Computed values

compound, space group, system, method, remark, A_iso(¹⁷⁷Hf) [MHz], axial part (A∥ − A_iso)/2 of the ¹⁷⁷Hf hyperfine tensor [MHz]
baddeleyite-type hafnium oxide, -, "H–Ba complex (Hᵢ–Ba_Hf), charge 0, spin 1/2, about C1 symmetry, nucleus: Hf with 8 O at 2.04 to 2.88 Å, 2.15 Å from the atom with the most spin", r2SCAN on HSE06 geometries, this charge is never the stable one; the isotropic part lacks core polarization, -10.1, -0.55
ordered Hf₀.₅Zr₀.₅O₂, "Pc, monoclinic", "Y–Ta complex (YZr–TaHf), polar orthorhombic phase, Hf and Zr in alternate (001) planes, charge +1, spin 1/2, about C1 symmetry, nucleus: Hf with 7 O at 2.09 to 2.26 Å, 2.11 Å from the atom with the most spin", PBEsol on HSE06 geometries, "a lower, rearranged state exists; the isotropic part lacks core polarization", -14.2, -0.39
beta-silicon nitride, -, "O–Hf complex (Oᵢ–Hf_Si), charge -1, spin 1/2, about C1 symmetry, nucleus: Hf with 4 N at 1.99 to 2.08 Å and 1 O at 2.04 Å, part of the defect, 2.04 Å from the atom with the most spin", HSE06, this charge is never the stable one; the isotropic part lacks core polarization, -30.6, 1.54
hafnon (hafnium silicate), -, "vacancy–F complex (VO–FO), charge 0, spin 1/2, about Cs symmetry, nucleus: Hf with 1 F at 2.06 Å and 7 O at 2.07 to 2.29 Å, 4.36 Å from the atom with the most spin", DD-PBE0 on HSE06 geometries, "hardly checked against measurements for such a metal; this charge is never the stable one; the orbital term is left out, and may be large; the isotropic part lacks core polarization", 17.7, 1.08